Simulation summary

Within r2SCAN+rVV10, an α-In₂Se₃-type Ga₂S₃ monolayer (at -2% biaxial strain, uniform polarization reversal at fixed lattice, at the transition state) (remark: not checked against measurements) is found to have a min. Ga-S bond length (Ga CN 6) of 2.21 Å and a longest Ga-S distance for 6-coordinate Ga of 3.40 Å.
Within PBE0-D3(BJ), gaseous [Ga(SMe)3]2 is found to have a shortest center-to-ligand Ga-S distance of 2.214 Å, a longest Ga-S bond length, centre to ligand of 2.395 Å, a central Ga atomic charge from intrinsic atomic orbitals of 0.40 e, a central-atom Ga charge from Bader charge analysis of 1.31 e and an internuclear distance between the central atoms of 3.190 Å.